Simulation summary

* surface reaction Si₃H₈* → SiH₃SiH₂SiH₂* + H* on silicon-terminated NiSi₂(111) precovered with 5.2 CH₂CHCH₂/nm², surface cell area 1.15 nm²: harmonic transition-state theory on rev-vdW-DF2 (remark: this method missed its lab check on clean surfaces' barriers; the surface itself rearranges; the layer has a lower arrangement that the search missed; the search may have missed a lower arrangement of the layer; the barrier may be too low, as DFT didn't follow the whole path) log10 of the forward rate constant in s⁻¹ (200 °C) -7.7, log10 of the forward rate constant in s⁻¹ (300 °C) -4.3, log10 of the forward rate constant in s⁻¹ (400 °C) -1.8, log10 of the backward rate constant in s⁻¹ (300 °C, per site at unit coverages) -4.0
* diamond cubic Si [Fd-3m], Zn on Si's site next to interstitial Na, charge 0, spin 1/2, about Cs symmetry, nucleus: Na with 1 Zn at 2.50 Å and 9 Si at 2.54 to 2.83 Å, part of the defect, 2.77 Å from the atom with the most spin: HSE06 (remark: probably depends on the cell's size; the isotropic part lacks core polarization) isotropic ²³Na hyperfine coupling a -3.63 MHz, axial ²³Na hyperfine coupling b (A∥ = a + 2b) 2.01 MHz
* monolayer of MoS2, with one top S in 16 missing, recoil ejection of Mo from the surface, PKA: Mo with 6 Mo–S bonds to the surface, depth from topmost atom: 1.55 Å, direction: outward normal, cell: 1.40 nm², temperature: 0 K: r²SCAN mean length of its Mo-S bonds to the surface (before the kick) 2.41 Å, Bader charge of the kicked Mo (before the kick) 1.13 e, mean Bader charge of the S bonded to it (before the kick) -0.56 e
* bare CoSi2(111), ending in a Si-Co-Si trilayer, ordered monolayer of the phosphonic acid C6H7O3P (R-PO(OH)2 → RPO3H* + ½ H2, R = phenyl), molecular coverage 4.1 nm⁻², 2 per periodic cell: r²SCAN+rVV10 on rev-vdW-DF2 geometries (remark: not checked against measurements; a proton has passed between the heads, so the equation gives their average form; includes a rearrangement of the surface) reaction energy per molecule (from the uncoated surface and the gas, negative if favourable) -2.73 eV
* polar o-Hf₀.₅Zr₀.₅O₂ with 6.25% of the cations replaced by Eu and 1.56% of the O sites left vacant as compensation, zero pressure, single Hf₁₅Zr₁₅Eu₂O₆₃ SQS realization, lowest switching path found with all atoms free to move independently, 32 f.u.: r²SCAN (remark: not checked against measurements) switching barrier 41.0 meV per formula unit
* O_i near the amorphous-Al₂O₃/β-Ga₂O₃(2̄01) heterointerface, 0.7 Å into the β-Ga2O3 from interface 1, bonded to 1 Al + 1 Ga + 1 O at charge +1, bonded to 3 Al at charge -2: HSE06 (remark: one site in one model; this method missed its lab check) vertical level above valence band of β-Ga2O3 (charge +1 to 0) 3.13 eV, relaxation energy after the vertical transition (charge +1 to 0) 1.84 eV, mass-weighted displacement ΔQ between the charge states (+1/0) 3.0 amu^½ Å
* monoclinic zirconia, substitutional hafnium on the zirconium site paired with substitutional chlorine on the oxygen site, charge 0, spin 1/2, on the O site with 3 Zr at a mean 2.09 Å, about C1 symmetry, nucleus: Zr with 7 O at 2.06 to 2.29 Å, 3.12 Å from the atom with the most spin: DD-PBE0 on HSE06 geometries (remark: not checked against measurements) quadrupole coupling eQVzz/h of ⁹¹Zr -8.33 MHz
* bare Nb(110), ordered monolayer of the phosphonic acid C18H39O3P (R-PO(OH)2 → RPO3H* + ½ H2, R = octadecyl), 5.21 molecules per nm², 2 per cell: rev-vdW-DF2 (remark: not checked against measurements) reaction energy per molecule (from the uncoated surface and the gas, negative if favourable) -4.48 eV, reaction energy per area (from the uncoated surface and the gas, negative if favourable) -23.3 eV/nm², work function of the uncoated surface 4.68 eV
* hafnium (Hf) [No. 194], fully relaxed (0001)[11̄00] shear deformation: r²SCAN shortest Hf-Hf distance (among the unstrained crystal's neighbours, at the highest stress) 2.96 Å, longest Hf-Hf distance (among the unstrained crystal's neighbours, at the highest stress) 3.47 Å
* homogeneous gas reaction in which TaH₃(CH₃O)₂ and AlH₃ swap ligands to yield TaH₄(CH₃O) and AlH₂(CH₃O): transition-state theory with Eckart tunneling on PW6B95-D3(BJ)//ωB97X-D3(BJ) (remark: not checked against measurements; in ωB97M-V at 300 °C it's limited by the products' separation, so only an upper bound; overstated, as the saddle lies below the reactants; the pair may be trapped as a complex) log10 of the rate constant in cm³ molecule⁻¹ s⁻¹ (100 °C, high-pressure limit) -18.4, log10 of the rate constant in cm³ molecule⁻¹ s⁻¹ (200 °C, high-pressure limit) -16.1, log10 of the rate constant in cm³ molecule⁻¹ s⁻¹ (300 °C, high-pressure limit) -14.6, log10 of the rate constant in cm³ molecule⁻¹ s⁻¹ (400 °C, high-pressure limit) -13.5
* AlN in the flat-layer P6_3/mmc-type hexagonal structure (planarity imposed), with Sr on 8.33% and Si on 8.33% of cation sites, unstressed, disorder represented by a single Al₄₀Sr₄Si₄N₄₈ quasirandom cell: r²SCAN+rVV10 effective coordination number of N 4.1, mean bond length of N 1.942 Å
* Si0.5Ge0.5(100)-(2×1), with one H on each dimer atom, Mg atom (in C5H5Mg; bonded to 5 C, and to Si of the surface) of the adsorbed product of the step Si-H* + MgCp2 → Si-Mg(C5H5)* + CpH, coverage 0.82 per nm²: r²SCAN ΔSCF on r²SCAN+rVV10 geometries (remark: its lab check passed, but had no case like this; one random arrangement of the alloy; its calibration, in a metal, may not carry over; the product may have lower forms) core-level Mg 2p3/2 binding energy (from the vacuum level of the adsorbate-free surface, calibrated to one measured line) 55.30 eV
* a shorted capacitor of polar (Pca21) HfO2 (001) between Mo(110) electrodes, 8 cation planes thick, bcc Mo strained to fit the film, abrupt single-domain model, polarization counted from cubic fluorite, with 1/2 O removed for each outermost cation at its top interface, at the top electrode: PBEsol on r²SCAN+rVV10 geometries (remark: the same calculation in r2SCAN+rVV10 missed its lab check; includes any change in the interface's bonding) change in the electron barrier on polarization switching (pointing away from the electrode minus toward it) 0.61 eV
* initially bare Ag(111), after adsorbing 6.9 Br per nm², reaction HBr(g) → Br(surface) + 1/2 H2(g), 0.86 nm² cell: rev-vdW-DF2//r²SCAN+rVV10 (remark: r2SCAN+rVV10 missed its lab check; a rebuilt layer, which a real surface needn't reach) mean reaction energy (from zero up to this coverage) -0.93 eV
* gaseous MoCl3Br2, name: dibromotrichloromolybdenum: binary-encounter-Bethe (BEB) theory on G0W0 levels//ωB97X-D3(BJ) (remark: not checked against measurements) peak total electron-impact ionization cross section 23.8 Å², electron energy at the peak of the ionization cross section 66 eV
* a-InGaZnO₄ terminated by OH at an areal density of 6.9 nm⁻², band of the symmetric Si-O stretch of O bonded to Ga and Si (mixed with the Ga-O stretch of O bonded to Ga and Si; one mode per cell) at the reacting site after the step O-H* + O-Si(SiCl3)Cl2* → (O)2Si(SiCl3)Cl* + HCl (earlier: Si2Cl6 binds at O-H and loses Cl as HCl; SiCl3 = trichlorosilyl), cell area 1.2 nm²: r²SCAN+rVV10 (remark: not checked against measurements; one small patch, and a learned potential made the glass; the product may have lower forms) infrared intensity (per cell, field normal to the surface) 52 km/mol
* bixbyite indium oxide [No. 206], interstitial oxygen paired with substitutional hafnium on the indium site, charge 0, spin 1/2, on the In site with 6 O at a mean 2.19 Å, about C1 symmetry, nucleus: Hf with 7 O at 2.01 to 2.21 Å, part of the defect, 2.01 Å from the atom with the most spin: HSE06 (remark: this charge is never the stable one; the isotropic part lacks core polarization) isotropic ¹⁷⁷Hf hyperfine coupling a -22.9 MHz, axial ¹⁷⁷Hf hyperfine coupling b (A∥ = a + 2b) -0.62 MHz
* the gas-phase protolysis Cu(acac)2 + (CH3)2NNH2 → Cu(CH3N(CH3)NH)(acac) + Hacac, Hacac: acetylacetone (enol), acac: acetylacetonate: transition-state theory with Eckart tunneling on PBE0-D3(BJ)//ωB97X-D3(BJ) (remark: the same calculation in ωB97M-V missed its lab check on rates) log10 of the rate constant in cm³ molecule⁻¹ s⁻¹ (100 °C, high-pressure limit) -20.4, log10 of the rate constant in cm³ molecule⁻¹ s⁻¹ (200 °C, high-pressure limit) -19.3, log10 of the rate constant in cm³ molecule⁻¹ s⁻¹ (300 °C, high-pressure limit) -18.6, log10 of the rate constant in cm³ molecule⁻¹ s⁻¹ (400 °C, high-pressure limit) -18.0
* amorphous In-Zn oxide (In:Zn = 1:2), Zn atom (bonded to 5 O; to 4 O without the defect; 3.31 Å from the defect) at interstitial H (charge +1; as a hydroxyl; nearest metals Zn at 2.4 Å, Zn at 2.4 Å, Zn at 2.5 Å, Zn at 2.6 Å and In at 2.6 Å): r²SCAN (remark: not checked against measurements; a learned potential made the glass; without the cell's charged background, about 0.2 eV higher per unit of positive charge; with the core hole its sign may differ) initial-state Zn 1s binding-energy shift (relative to its element's mean in the defect-free film) 0.02 eV, initial-state Zn 1s binding-energy shift (relative to the same atom without the defect) 0.03 eV
* [Ru(C₃H₄N₂)₂(H₂O)₄]2+ cation in aqueous media, octahedral, singlet, ligand bound by 2 ring N, protonated at ring N ×2; ligand, in any protonation state: pyrazole: B3LYP-D4/C-PCM with no outer waters bond length from Ru to the ligand's ring N 2.027 Å, shortest bond length from Ru to water 2.132 Å, longest bond length from Ru to water 2.182 Å
* amorphous In-Ga-Zn oxide (In:Ga:Zn = 2:1:2), Ga atom (bonded to 4 O; 3.58 Å from the defect) at interstitial H (charge -1; as a hydroxyl; nearest metals Zn at 2.6 Å, Zn at 2.7 Å, In at 2.7 Å, Ga at 3.0 Å and Zn at 3.2 Å): r²SCAN (remark: such values missed their lab check; a learned potential made the glass; it may ionize in a larger cell; metals trap two of the electrons, and in HSE06 such forms are almost never as stable as charge +1; includes a lasting rearrangement of the glass) quadrupole coupling C_Q of ⁷¹Ga 7.6 MHz, field-gradient asymmetry η 0.58
* the gas-phase ion-pair formation e⁻ + MoO2(OiPr) → MoO(OiPr)⁺ + O⁻ + e⁻: CCSD(T)//ωB97X-D3(BJ) (remark: not checked against measurements; some of this molecule's thresholds have a large triples correction) thermochemical threshold energy at 0 K 12.60 eV
* Al(CH3CH(CH2)CH3)(iPr-amd) adsorbed on Al-terminated NiAl(100), iPr-amd: N,N'-diisopropylacetamidinate: RPBE//rev-vdW-DF2 (remark: the same calculation in rev-vdW-DF2 missed its lab check) formation energy (against Al(s), CH4(g), NH3(g) and H2(g)) 10.46 eV
* amorphous SiO2 with 4.1 OH per nm², band of the symmetric N-C stretch of CH3 bonded to N (one mode per cell) at the reacting site after the step O-H* + O-Hf(C5H5)(NMe2)2* → (O)2Hf(C5H5)(NMe2)* + HNMe2 (earlier: HfCp(NMe2)3 binds at O-H and loses NMe2 as HNMe2), 1.5 nm² cell: PBEsol (remark: not checked against measurements; one small patch, and a learned potential made the glass; the product may have lower forms) infrared intensity (per cell, field normal to the surface) 32 km/mol
* In-Zn-O in the amorphous phase (In:Zn at. ratio 2:1), O atom (bonded to 4 In; 3.72 Å from the defect) at an O vacancy (charge +2; the missing O was bonded to 3 In and 1 Zn; nearest metals Zn at 2.0 Å, In at 2.4 Å, In at 2.5 Å, In at 2.6 Å and In at 3.3 Å): HSE06 on r²SCAN geometries (remark: such values missed their lab check; a learned potential made the glass) quadrupole coupling C_Q of ¹⁷O -3.45 MHz
* homogeneous gas reaction in which NbBr₅ and SiH₂Cl₂ swap ligands to yield NbHBr₄ and SiHBrCl₂: ωB97X-D3(BJ) Nb-Br distance (reacting bond in the first reactant) 2.45 Å, Nb-Br Mayer bond order (reacting bond in the first reactant) 1.16, Hirshfeld charge on the Nb in the first reactant 0.61 e, Si-H distance (reacting bond in the second reactant) 1.47 Å, Si-H Mayer bond order (reacting bond in the second reactant) 0.94, Hirshfeld charge on the Si in the second reactant 0.35 e
* zircon-type ZrSiO₄, vacant silicon site, charge 0, spin 1, about C1 symmetry, nucleus: Zr with 8 O at 2.03 to 2.46 Å, 3.39 Å from the atom with the most spin: r²SCAN on HSE06 geometries (remark: a lower, rearranged state exists; the state is in doubt; the isotropic part lacks core polarization; in a test radical the isotropic part was over 25% off the all-electron value) axial ⁹¹Zr hyperfine coupling b (A∥ = a + 2b) -1.49 MHz
* β-gallium oxide, substitutional magnesium on the gallium site paired with substitutional iron on the gallium site, charge 0, spin 2, on the Ga site with 6 O at a mean 2.00 Å and the Ga site with 6 O at a mean 2.00 Å, about C1 symmetry, nucleus: O with 3 Ga at 1.86 to 2.07 Å and 1 Fe at 2.10 Å, 2.1 Å from the atom with the most spin: PBEsol on HSE06 geometries isotropic ¹⁷O hyperfine coupling a -13.0 MHz, axial ¹⁷O hyperfine coupling b (A∥ = a + 2b) -4.43 MHz, quadrupole coupling eQVzz/h of ¹⁷O -2.52 MHz, net spin on the atom (in its Voronoi cell) 0.108 electrons
* the second transition state in the aqueous cleavage of the Si-O bond of Si-OH at a corner of the cage Si4O6, whose other corners bear H (a cluster model of SiO2) by water (helped by H3PO4), 3 further explicit waters, etchant at 1 mol/L, associative path; at this point: 2 H transfers: ωB97M-V/SMD//B3LYP-D4 (remark: a structure keeps a stray imaginary mode) Si-O Wiberg bond order (bond to the leaving group) 0.77, intrinsic atomic orbital charge on the central Si 1.86 e, intrinsic atomic orbital charge on the leaving O -0.89 e
* the reaction TiCpCl3* → Ti(cyclo[CCHCHCHCH])Cl3* + H* on Al-terminated Al3Ti(110) precovered with 17.1 H per nm², 1.4 nm² cell: harmonic transition-state theory on rev-vdW-DF2 (remark: this method missed its lab check on clean surfaces' barriers; the layer rearranges into a higher form than its reference, and a lower one may exist; the surface itself rearranges; the search may have missed a lower arrangement of the layer; may be too fast, as any rise to the separated fragments isn't counted) log10 of the forward rate constant in s⁻¹ (200 °C) 2.0, log10 of the forward rate constant in s⁻¹ (300 °C) 3.9, log10 of the forward rate constant in s⁻¹ (400 °C) 5.3
* HZO (HfZrO₄) [No. 7], substitutional lanthanum on the zirconium site paired with substitutional gallium on the hafnium site, polar orthorhombic phase, Hf and Zr in alternate (001) planes, charge -2, atom: O with 1 Hf at 2.03 Å and 2 Zr at 2.11 to 2.12 Å, 2.7 Å from the defect: HSE06 ΔSCF on r²SCAN geometries (remark: such values missed their lab check) core-level O 1s binding-energy shift (relative to the same site in the perfect crystal) -0.89 eV, core-level O 1s binding-energy shift (relative to the mean over O's sites in the perfect crystal) -0.65 eV
* amorphous Ga-Zn oxide (Ga:Zn = 1:1), O atom (bonded to 2 Ga and 1 Zn; to 2 Ga without the defect; 3.82 Å from the defect) at an O vacancy holding one H (charge -1; as H on metal; the missing O was bonded to 2 Ga and 1 Zn; nearest metals Ga at 1.8 Å, Ga at 1.8 Å, Zn at 2.4 Å, Zn at 3.0 Å and Zn at 3.3 Å): r²SCAN (remark: not checked against measurements; a learned potential made the glass; metals trap two of the electrons; without the cell's charged background, about 0.2 eV higher per unit of positive charge; with the core hole its sign may differ) initial-state O 1s binding-energy shift (relative to its element's mean in the defect-free film) -0.15 eV, initial-state O 1s binding-energy shift (relative to the same atom without the defect) 0.69 eV